{"formula": "FeNiBe2O4", "sg": "P-3m1, no. 164", "xc": "r²SCAN+U", "remark": "the magnetic order is undecided", "net magnetic moment μ [Bohr magnetons per atom]": 0.75}
{"formula": "ScBC", "sg": "P63/mmc, no. 194", "xc": "r²SCAN+rVV10", "net magnetic moment μ [Bohr magnetons per atom]": 0.00}